Simulation summary

The reaction Zr* + 4 F* + 2 Ga(NMe2)3(g) → Zr vacancy + ZrF2(NMe2)2(g) + 2 GaF(NMe2)2(g) at a top Zr atom (originally bonded to 6 F) on (-111) surface of β-ZrF₄ (cell area 1.80 nm²) was studied in HSE06-D3(BJ)//r2SCAN+rVV10 (remark: r2SCAN+rVV10 missed its lab check on which materials etch), where its ΔE_rxn per atom removed (overall reaction) equals 3.24 eV.

A Si dangling bond (backed by two Si and one Ge, a centre of the Pb family) near the interface of SiO₂ on Si₀.₅Ge₀.₅(001) with the in-plane lattice parameter of the Si₀.₅Ge₀.₅ fixed to that of Si (0.9 Å into the Si0.5Ge0.5 from interface 1, total charge 0, reaction: Si• + HCl → Si-Cl + H) was studied in RPBE + transition-state theory with a kT/h prefactor (remark: one path at one site in one model; a route with other bond changes is lower; the released atom ends up bonded, not free; not checked against measurements), where its log₁₀ of the forward reaction rate (s⁻¹) including zero-point energy at 125 °C equals 6.7 and its log₁₀ of the forward reaction rate (s⁻¹) including zero-point energy at 400 °C equals 9.5.

Within rev-vdW-DF2//r2SCAN+rVV10, the reaction Co(N2H4)2* + 2 Cl* → Co vacancy + CoCl2(N2H4)2(g) at a top Co atom (originally bonded to 5 Cl) on CoCl₂ (10-14) (cell area 1.49 nm²) (remark: not checked against measurements; another spin state is close in energy; its electronic state is in doubt) is found to have an E_des(etch product) of 2.49 eV.

Within RPBE on r2SCAN geometries, Nb incorporated on the Al sublattice in tetragonal TiAl₃ (I4/mmm, no. 139) (most stable of the symmetry-inequivalent sites) (remark: not checked against measurements) is found to have a dissolution energy of Nb with elemental bulk Nb and Al as reference states of 0.55 eV.

Ag migration by the interstitial mechanism in Ta (P42/mnm) was studied in r²SCAN (remark: not checked against measurements; a lower path may be missing), where its transition-state solution energy of Ag, highest saddle, vs. elemental bulk Ag equals 5.53 eV.

The etch step (*O)3SiCl + HCl(g) → (*O)2SiCl2 + *OH (HCl breaking the Si-O back bond) on α-cristobalite SiO₂(101) surface with a coverage of 4.9 Cl/nm² (in-plane cell area of 1.63 nm²) was studied in r2SCAN+rVV10, where its dipole change Δμ per cell along the outward surface normal (adsorbed-product state minus starting surface) equals 0.06 e Å.

Within harmonic transition-state theory on rev-vdW-DF2, NH₃(a) + Cl(a) → NH₂(a) + HCl(a) on Ni₂Al₃(10-11) (Al-terminated) (remark: this method missed its lab check on barriers; a lower minimum lies just before the saddle) is found to have a log10 of the forward rate constant in site⁻¹ s⁻¹ at 200 °C and unit coverages of -3.6, a log10 of the forward rate constant in site⁻¹ s⁻¹ at 300 °C and unit coverages of -0.9 and a log10 of the forward rate constant in site⁻¹ s⁻¹ at 400 °C and unit coverages of 1.1.

H₂(ads) → 2 H(ads) on the Rh(211) surface with a preadsorbed MeCp coverage of 2.2 nm⁻² (A = 1.78 nm²) was studied in harmonic transition-state theory on RPBE//rev-vdW-DF2 (remark: any barrier to entering the layer is left out; no saddle, as the path falls straight to the products), where its log10 γ (reaction probability per gas-phase collision with the surface, no blocking by the layer, 300 °C) equals -2.1.

Ce incorporated on the Al sublattice in rhombohedral LaAlO₃ (growth conditions chosen to minimise the dopant's formation energy, chemical potentials of -2.09 eV (Ce) and -1.78 eV (Al) referenced to the elements) was studied in r2SCAN with HSE06 band edges (remark: not converged with the cell's size; the defect may not keep this charge in a larger cell; not checked against measurements), where its energy of formation for net charge -1 with the electron chemical potential at the VBM equals 10.38 eV.

Within PBEsol on HSE06 geometries, the Mo interstitial in wurtzite GaN (P6₃mc, no. 186) (charge +2, spin 1, about Cs symmetry, nucleus: Ga with 4 N at 1.83 to 2.06 Å and 1 Mo at 2.43 Å, 2.43 Å from the atom with the most spin, mean of 2 alike) is found to have a ⁶⁹Ga quadrupolar coupling constant CQ of -59.2 MHz and a ∫(ρ↑ − ρ↓) dV over the atom's Voronoi cell of 0.029 electrons.

the ligand exchange Ta(N(CH₃)₂)5 + SiH₂Cl₂ → TaH(N(CH₃)₂)4 + SiHCl₂N(CH₃)₂ in the gas phase was studied in ωB97M-V//ωB97X-D3(BJ) (remark: not checked against measurements), where its ΔrH(298 K) equals -12.7 kJ mol⁻¹, its Gibbs free energy change for the reaction at 100 °C and 1 bar equals -26.8 kJ mol⁻¹, its Gibbs free energy change for the reaction at 200 °C and 1 bar equals -29.7 kJ mol⁻¹, its Gibbs free energy change for the reaction at 300 °C and 1 bar equals -32.5 kJ mol⁻¹ and its Gibbs free energy change for the reaction at 400 °C and 1 bar equals -35.2 kJ mol⁻¹.

Within r2SCAN+rVV10, the band of the symmetric C-H stretch of CH3 bonded to Si (3 modes per cell) at the reacting site after the step SiMe3(NMe2) → SiMe3* + NMe2* on bare copper (110) substrate (simulation cell of 1.1 nm²) (remark: not checked against measurements; the product may have lower forms) is found to have an infrared intensity I⊥ (per cell, field perpendicular to the surface plane) of 8.7 km/mol.

Within HSE06 at r2SCAN's lattice, N on O's site next to N on O's site in MgO (Fm-3m) (charge +3, C2v symmetry) is found to have a N–N bond length at the defect of 1.178 Å.

Within HSE06 on r2SCAN geometries, a Ga atom (with a share of the trapped electrons; neighbours O at 1.85, 1.88 and 1.89 Å; nearest metal Zn at 2.45 Å; 4.6 Å from the defect) at interstitial H (charge -1; as a hydroxyl; nearest metals Zn at 2.6 Å, Zn at 2.7 Å, In at 3.0 Å, Ga at 3.5 Å and In at 3.8 Å) in low-density non-crystalline InGaZnO₄ (mass density 4.75 g/cm³) (remark: such values missed their lab check; a learned potential made the glass; the structure isn't a minimum in HSE06; metals trap two of the electrons, and in HSE06 such forms are almost never as stable as charge +1; includes a lasting rearrangement of the glass) is found to have a ⁷¹Ga QCC (C_Q) of -17.4 MHz and an EFG tensor asymmetry of 0.31.

Within optB88-vdW on rev-vdW-DF2 geometries, an ordered monolayer of the carboxylic acid C13H10O2 (R-COOH → RCOO* + ½ H2, R = biphenyl-4-yl) on bare Ir(111) (remark: this kind of calculation missed its lab check) is found to have a most stable coverage by energy per molecule (among 3.93, 4.49 and 5.24) of 4.49 molecules/nm².

Al on Sn's site next to Sb on Sn's site in rutile SnO2 (P42/mnm) (charge +1, spin 1/2, about C1 symmetry, nucleus: Al with 6 O at 1.85 to 2.12 Å, part of the defect, 2.12 Å from the atom with the most spin) was studied in PBEsol on HSE06 geometries, where its e²qQ/h of ²⁷Al equals -3.00 MHz and its ∫(ρ↑ − ρ↓) dV over the atom's Voronoi cell equals -0.006 electrons.

N incorporated on the O sublattice in anatase TiO₂ (N↑ − N↓ equivalent to 1 μB at q = +2 and 0 μB at q = +1, higher-lying local minimum at q = +2) was studied in r²SCAN (remark: one charge is never the lowest (negative U)), where its mass-weighted displacement ΔQ between charge states +2 and +1 equals 2.60 amu^½ Å and its largest atomic displacement between the +2 and +1 charge states equals 0.22 Å.

Within HSE06, Rh on Zn's site in wurtzite ZnO (P63mc) (charge +2, spin 1/2, about Cs symmetry, nucleus: Rh with 5 O at 1.89 to 2.05 Å, part of the defect and with the most spin) is found to have a ∫(ρ↑ − ρ↓) dV over the atom's Voronoi cell of 0.630 electrons, an atomic p spin population ρp (PAW sphere) of 0.019 electrons, a d-orbital spin population in the atom's PAW sphere of 0.592 electrons and a f-projected spin magnetization within the atom's PAW sphere of 0.001 electrons.

Na incorporated on the Cd sublattice complexed with a vacant Cd site in zinc-blende CdTe (F-43m, no. 216) (charge -1, atom: Cd with 3 Te at 2.76 to 2.78 Å, 5.1 Å from the defect) was studied in r²SCAN, where its ground-state Bader charge of Cd equals 0.57 e and its shift in the QTAIM atomic charge of Cd from its value in the defect-free crystal equals -0.04 e.

the product complex of the gas-phase abstraction SiH(N(CH3)2)3 + F → Si(N(CH3)2)3 + HF (doublet) was studied in PW6B95-D3(BJ)//ωB97X-D3(BJ) (remark: not checked against measurements), where its enthalpy at 298 K with respect to the infinitely separated reactants equals -208.9 kJ mol⁻¹.

Within rev-vdW-DF2, hexagonal WSe₂ (P6₃/mmc, no. 194) (2H, (0001)[1-100] shear, all other stress components relaxed) (remark: the same calculation in r2SCAN+rVV10 missed its lab check) is found to have a theoretical shear strength at the first true-stress peak of 0.50 GPa.

Si on Al's site at the Al core of the 30° Shockley partial in AlSb (F-43m) (Burgers vector 1/6⟨112⟩, line along ⟨110⟩, glide plane (111), core structure: glide set, with its core atoms paired along the line, one defect per 17.5 Å of line) was studied in r²SCAN, where its shortest interatomic distance from Si in the bulk crystal (charge state +1) equals 2.63 Å and its Lowdin charge of Si, bulk defect in charge state +1 equals 0.06 e.

Within HSE06, Ti on Zr's site in monoclinic ZrO2 (P21/c) (net spin 2 μB at charge +2 and 1 μB at charge +1) (remark: the same atoms are lower as another defect; from an extrapolated curve; such values missed their lab check) is found to have a relaxation energy in charge state +2, from the equilibrium geometry of charge state +1 of 1.19 eV and a HR factor, q = +2, starting at the q = +1 geometry of 29.

Within HSE06, W incorporated on the Hf sublattice complexed with a vacant O site in HfZrO₄ (Pc, no. 7) (polar orthorhombic phase, Hf and Zr in alternate (001) planes, charge -1, spin 1/2, on the O site with 1 Hf and 2 Zr at a mean 2.11 Å, about C1 symmetry, nucleus: W with 5 O at 2.02 to 2.28 Å and 1 Zr at 2.81 Å, part of the defect and with the most spin) (remark: transition-metal guests' couplings missed their lab check; this charge is never the stable one; the ground state is unsure; the orbital term is left out, and may be large; the isotropic part lacks core polarization; in a test radical the isotropic part was over 25% off the all-electron value) is found to have a ¹⁸³W anisotropic HFCC (A∥ − A_iso)/2 of -21.5 MHz.